{"formula": "originally adsorbate-free amorphous HfO2 following an uptake of 2.5 HF per nm²", "case": "1.20 nm² surface cell", "xc": "r²SCAN+rVV10", "remark": "a rebuilt layer, which a real surface needn't reach; one patch of a glass that a learned potential made", "average Bader charge, before surface modification, on surface O atoms that receive 1 added H [e]": -1.28, "average Bader charge on surface O atoms with 1 added H, after surface modification [e]": -1.30, "⟨d(O–Hf)⟩ of the intact back bonds before modification for surface O bonded to 1 of the added H atoms [Å]": 1.980, "average length of the unbroken O–Hf back bonds after surface modification, for surface O atoms with 1 added H attached [Å]": 2.258}